With r²SCAN, we obtain for a S_N center in beta-Si3N4 (defect charge -3, near-Cs geometry, strictly C1) an average S–Si bond length over 2 bonds to the defect S of 2.240 Å and a total spin moment m_spin of 0 μ_B.